DFT results

Crystal, Space group, Functional, Total magnetic moment per atom [μ_B/atom]
Mg8Sn, Cmcm, r2SCAN meta-GGA, 0.00
rhombohedral Cd3Au3Y2, R3m, r2SCAN meta-GGA, 0.00